Computed values

compound  space group  system  method  remark  result
Al<sub>2</sub>La<sub>2</sub>Y  Cmmm  -  vdW-DF-C09  -  density of states within about 0.2 eV of the Fermi energy 1.484 states/eV per atom
Mo2Si  I4/mcm  +1.8% shear strain between [100] and [001]  DFT-PBEsol  -  lowest optical phonon frequency at Γ (imaginary shown as negative) 141.4 cm^-1
AlGaB<sub>2</sub>P<sub>4</sub>  Pm  -  BLYP  -  lowest optical phonon frequency at Γ (imaginary shown as negative) 102.4 cm^-1
Y2NiGe  Amm2  -  DFT-PBEsol  -  density of states within about 0.2 eV of the Fermi energy 0.705 states/eV per atom; Fermi velocity averaged over the Fermi surface 2.589 10⁵ m/s; G<sub>H</sub> 39.77 GPa; E<sub>VRH</sub> 103.0 GPa; Voigt-Reuss-Hill Poisson ratio ν<sub>VRH</sub> 0.295; polycrystalline P-wave velocity 4.729 km s⁻¹
ordered IrIn<sub>0.5</sub>Al<sub>0.5</sub>  P4/mmm  -  DFT-PBEsol  -  lowest optical phonon frequency at Γ (imaginary shown as negative) 82.26 cm^-1
LaNa<sub>3</sub>O<sub>3</sub>  Pm-3m  -  r2SCAN0  -  computed band gap 3.21 eV
Bi<sub>2</sub>Sr<sub>3</sub>O<sub>8</sub>  R-3m  -  r2SCAN+D3(BJ)-ATM  -  formation enthalpy -1.93 eV per atom
CdBe<sub>4</sub>S<sub>5</sub>  I-4m2  -  DFT-r2SCAN  doubtful  m<sub>e</sub>* 0.44 m_0